{"compound": "Bi3SbO2S4", "space_group": "Cm, no. 8", "method": "SevenNet-0 (machine-learned potential)", "average volume per atom [A^3/atom]": 24.0}
{"compound": "PdPtCo2", "space_group": "P4/nmm, no. 129", "method": "DFT (PBEsol)", "single-crystal elastic constant C13 [GPa]": 182.2, "single-crystal elastic constant C33 [GPa]": 320.8, "single-crystal elastic constant C44 [GPa]": 138.3, "largest local magnetic moment (spin contribution) [Bohr magnetons]": 1.955, "Poisson's ratio (Voigt–Reuss–Hill average)": 0.294, "polycrystalline longitudinal sound velocity [km/s]": 5.313}
{"compound": "strontium tellurate", "system": "(100) surface slab, ca. 8 Å thick, outermost oxygen exchanged for selenium", "method": "DFT (PBEsol)", "ionization energy [eV]": 5.81}
{"compound": "ZnAu4Mg3 (110) surface", "space_group": "P4/mmm, no. 123", "system": "9.2 Å thick film", "method": "r2SCAN+SOC", "mean density of states in a window of roughly ±0.2 eV centred on E_F [states/eV per atom]": 0.273}
{"compound": "Ga6InAs7", "space_group": "R3m, no. 160", "system": "point defect V_Ga (q = 0) (site 1 of 6), 42-atom simulation cell", "method": "DFT-LDA", "remark": "doubtful: the moment doesn't fit the electron count, so bands are partly filled on this k-mesh", "net spin magnetic moment per cell [Bohr magnetons]": 0.617, "largest local magnetic moment (spin contribution) [Bohr magnetons]": 0.083}
{"compound": "WCa2O5 (001) surface", "space_group": "C2, no. 5", "system": "16.1 Å thick film", "method": "SevenNet-0 (machine-learned potential)", "γ_surf [J/m²]": 0.62}
{"compound": "Al6PdGe2", "space_group": "P31m, no. 157", "system": "point defect Ge_Al (q = 0) (11-fold site), 27-atom simulation cell", "method": "HSE06 hybrid DFT", "mean density of states in a window of roughly ±0.4 eV centred on E_F [states/eV per atom]": 0.265}
{"compound": "CuY2Mg3", "space_group": "R-3m, no. 166", "system": "point defect Ag_Cu, on 1 of 4 sublattice sites", "method": "DFT (PBEsol)", "substitution energy E_sub [eV]": -0.59}